Task: estimate the r²SCAN+rVV10 result for the band of the O-H stretch of OH bonded to two Hf (the highest in wavenumber of 3 such; one mode per cell) on HfO2 (amorphous, surface OH: 6.7 nm⁻²) (simulation cell of 1.2 nm²) (remark: not checked against measurements; one small patch, and a learned potential made the glass).
Answer: infrared intensity (per cell, field normal to the surface) 43 km/mol

Task: estimate the LAK on r²SCAN geometries result for an In atom (bonded to 6 O; 2.78 Å from the defect) at interstitial H (charge -1; as a hydroxyl; nearest metals Ga at 2.7 Å, In at 2.8 Å, In at 2.8 Å, Zn at 2.9 Å and In at 2.9 Å) in amorphous-phase InGaZnO4 (remark: such values missed their lab check, which had only other elements; a learned potential made the glass; it may ionize in a larger cell; metals trap two of the electrons, and in HSE06 such forms are almost never as stable as charge +1).
Answer: quadrupole coupling C_Q of ¹¹⁵In 139 MHz

Task: estimate the scalar-relativistic r²SCAN result for the isolated neutral Ni–Ag diatomic system (lowest electronic state obtained, classical binary collision, repulsive part of the potential only, energy in the centre-of-mass frame) (remark: not checked against measurements).
Answer: momentum-transfer cross section (at 100 eV) 4.14 Å², momentum-transfer cross section (at 300 eV) 2.59 Å², momentum-transfer cross section (at 1000 eV) 1.42 Å² and momentum-transfer cross section (at 3000 eV) 0.776 Å²

Q: What does r²SCAN+rVV10//rev-vdW-DF2 give for the reaction Ru(cyclo[C(CH2CH3)CCHCHCH])(dmpd)* → Ru(dmpd)* + cyclo[C(CH2CH3)CCHCHCH]* on Ru(10-15) (dmpd: 2,4-dimethylpentadienyl) (remark: the same calculation in rev-vdW-DF2 missed its lab check)?
A: The activation barrier from the adsorbed reactant is 1.05 eV.

Task: estimate the DFT-LDA result for rutile TiO2 with 1 Ga for Ti and 1 interstitial H in 8 formula units (lowest arrangement found, stress-free, space group P1, the ideal rutile cell's axes a ≤ b) (remark: not checked against measurements).
Answer: lattice constant a 4.483 Å, lattice constant b 4.633 Å, lattice constant c 2.927 Å, volume per formula unit 30.39 Å³ and largest deviation of a cell angle from 90° 0.7 degrees

Q: What does PBEsol on HSE06 geometries give for a Fe dopant on a Si site (Fe_Si) in α-quartz silicon dioxide (P3_221) (charge +1, spin 3/2, about C2 symmetry, nucleus: Fe with 4 O at 1.69 Å, part of the defect and with the most spin)?
A: The net spin on the atom (in its Voronoi cell) is 2.202 electrons.

Task: estimate the RPBE result for the bcc Mo(110) / bcc W(110) junction (the lowest in energy of 3 small samples, listed from the bottom up, strained by up to 0.3%, close-packed rows parallel, with about 50% of the atoms exchanged at random between the two interfacial planes) (remark: the same calculation in r2SCAN missed its lab check; the mixing is imposed, and needn't be stable).
Answer: work of adhesion (between the lower Mo and the upper W, including the energy of unmixing) 5.78 J/m²

Task: estimate the rev-vdW-DF2 with spin-orbit coupling result for 5L-WS2 in the AbA/BaB/AcA/BaB/AbA stacking configuration (registry given bottom first, anions in caps) (remark: not checked against measurements).
Answer: mean electrostatic potential at layer 2's atoms minus layer 1's (from the bottom) 8.3 mV, mean electrostatic potential at layer 3's atoms minus layer 2's (from the bottom) -58.9 mV, mean electrostatic potential at layer 4's atoms minus layer 3's (from the bottom) 58.9 mV and mean electrostatic potential at layer 5's atoms minus layer 4's (from the bottom) -8.3 mV

Task: estimate the ωB97M-V//PBE0-D3(BJ) result for the gas-phase reaction SiH3(OiPr) → SiH2 + iPrOH (remark: not checked against measurements).
Answer: activation enthalpy at 298 K (one step) 312.8 kJ/mol, Gibbs energy of activation at 298 K and 1 bar (one step) 314 kJ/mol, Gibbs energy of activation at 500 K and 1 bar (one step) 314 kJ/mol and Gibbs energy of activation at 700 K and 1 bar (one step) 314 kJ/mol

Task: estimate the r²SCAN+rVV10 result for a full inhibitor layer of tris(dimethylamino)(methyl)silane (bound by SiMe(NMe2)3 + H* → SiC5H15N2* + C2H7N) on amorphous Al2O3 with 7.2 OH per nm² (1.11 nm² cell, 1.8 molecules per nm²) (remark: this method missed its lab check on layers' densities and losses; one patch of a glass that a learned potential made; the full layer is bonded otherwise than a lone molecule; the slab has a lower form).
Answer: mean reaction energy per molecule -1.46 eV and reaction energy of putting back the most weakly held molecule -1.39 eV

Q: What does HSE06-D3(BJ)//r²SCAN+rVV10 give for the reaction N-H* + Si2Cl6 → N-Si(SiCl3)Cl2* + HCl (first ligand exchange; SiCl3 = trichlorosilyl) on Si(100)-(2×1), with one NH2 and one H on each dimer, and every NH2 on the same side of the row (1.18 nm² cell) (remark: r2SCAN+rVV10 missed its lab check on barriers)?
A: The activation barrier (from the adsorbed state) is 0.26 eV, the transition-state energy (relative to the separated reactants) is -0.60 eV, the reverse barrier (from the adsorbed products) is 0.63 eV and the overall barrier (largest rise from any state to a later one, desorption included) is 0.81 eV.

Task: estimate the transition-state theory on optB88-vdW//r²SCAN+rVV10 result for MoCl5 adsorbed on a full inhibitor layer of trimethoxy(propyl)silane (bound by Si(nPr)(OMe)3 + H* → SiC5H13O2* + CH4O; 1.8 per nm²), less one molecule per cell, on O-terminated TiN(111) with 1 ML O on the sites of the next N layer and H on 1/3 of the O atoms (supercell area of 1.62 nm²) (remark: not checked against measurements; each molecule is taken to wait as the bound ion; the adsorbed precursor is ionized, so this holds only at about one per cell; with estimated vibrations).
Answer: Arrhenius activation energy of molecular desorption (400 °C) 2.09 eV, log10 of the rate constant of molecular desorption in s⁻¹ (250 °C) -3.4, log10 of the rate constant of molecular desorption in s⁻¹ (400 °C) 1.2 and log10 of the rate constant of molecular desorption in s⁻¹ (550 °C) 4.0

Task: estimate the a collision-limit estimate on ωB97M(2)//PBE0-D3(BJ) result for the gas-phase reaction MoCl4(NMe2) → MoCl4 + NMe2 (remark: not checked against measurements).
Answer: log10 of an upper bound on the high-pressure rate constant in s⁻¹ (200 °C) -2.8, log10 of an upper bound on the high-pressure rate constant in s⁻¹ (300 °C) 0.9 and log10 of an upper bound on the high-pressure rate constant in s⁻¹ (400 °C) 3.4

Task: estimate the r²SCAN+rVV10 result for ethylenediamine adsorbed on bare Cu(111) (molecular adsorbate, areal density 1.14 nm⁻²).
Answer: net Bader charge on the adsorbate 0.15 e and work function change on adsorption -1.86 eV

Task: estimate the rev-vdW-DF2 result for the splitting of surface-bound OH into adsorbed hydrogen and oxygen atoms on Mo(321) (remark: this method missed its lab check).
Answer: activation barrier from the adsorbed reactant 0.82 eV

Q: What does RPBE on rescaled r²SCAN geometries give for a substrate-free layer, 0.57 nm thick, parallel to the (001) plane of tantalum phosphide (TaP) (I4_1md) (4-atomic-layer slab, asymmetrically terminated, topmost layer Ta) (remark: functionals differ widely on its moments)?
A: The density of states at the Fermi level is 0.861 states/(eV atom).